Calculated properties

compound; space group; case; method; remark; result
BaSrTa2O7; Immm; -; r²SCAN; -; "theoretical density 7.31 g/cc; formation energy with respect to competing phases -12 meV atom⁻¹; energy of cohesion 6.93 eV/atom"
FeRhAs4; P2/m, #10; -; r²SCAN; -; mean atomic volume 16.3 Å³ per atom
scheelite-type calcium tungsten oxide; -; -; r²SCAN; -; "hole polaron level above the VBM 1.65 eV; hole self-trapping energy 0.451 eV"
CoNiPt2; P4/mmm, #123; (102) slab; RPBE; -; "RPBE-calculated carbon adsorption energy ΔE_C* 2.332 eV; adsorption energy of CH3 calculated with the RPBE functional 0.77 eV; RPBE ΔΔE_ads (C − CH3) 1.56 eV"
Cu2MgSiS4; Pmn21; -; derived from HSE06, and from the study of doping limits (r2SCAN+rVV10, against HSE06's band edges); -; separation of the n-type and p-type Fermi-level pinning energies 0.92 eV
KAg3Ta12O32; P222; -; HSE06; -; "computed fundamental gap including spin–orbit effects 3.81 eV; theoretical density 9.50 g/cc; formation energy with respect to competing phases 29 meV atom⁻¹"
Sb5Se8; F-43m; (331) surface; r2SCAN+rVV10; perhaps lowered by a distortion; γ_surf 0.23 J/m^2
t-zirconium dioxide; -; -; r2SCAN+rVV10; -; magnetic moment per atom 0.00 μB per atom
Cu2HgGeSe3S; Cm, #8; -; r²SCAN; -; bulk modulus K 66 GPa
erbium orthovanadate (ErVO4); I4_1/a, #88; Zn in an interstitial position (Zn_i); r2SCAN, against HSE06's band edges; 4f levels left out; "donor ionization energy ΔED from the conduction band edge 0.39 eV; depth ΔE of the deepest defect level from the closer of Ec and Ev 1.76 eV"
HoRh4Si2; Pnma; -; r²SCAN; -; mean atomic volume 14.7 Å³ per atom
rhombohedral antimony; -; (0001) slab; rev-vdW-DF2; -; γ_surf 0.31 J/m^2
Sc2Ti3Ge4; Pnma, #62; -; r²SCAN; -; "theoretical density 5.58 g/cc; formation energy with respect to competing phases -46 meV atom⁻¹; energy of cohesion 5.04 eV/atom; density of states at the Fermi energy 0.48 per eV per atom"
Ba2SiTe4; P21/m; -; a fit to the RPA's screening (on r2SCAN's bands); -; screening parameter μ 1.15 Å⁻¹
wurtz-stannite copper zinc silicon sulfide; -; -; derived from a search for surface states (r2SCAN); -; fraction of the bulk semilocal band gap retained at the surface 100 %
Ga3AsSe3; Cm, #8; -; the study of doping limits (r2SCAN+rVV10, against HSE06's band edges); -; n-type doping limit below the CBM 0.183 eV